Compound, Space group, Method, Remark, Enthalpy of mixing ΔH_mix from the Immm end members Sr₂FeO₃ and Sr₂CrO₃ [meV/atom]
strontium chromium iron oxide (Sr₄CrFeO₆), "C2/m, #12", MACE-MPA-0 (machine-learned potential), not the ground state; doubtful: the cell and its end members may not have kept one structure, -5.180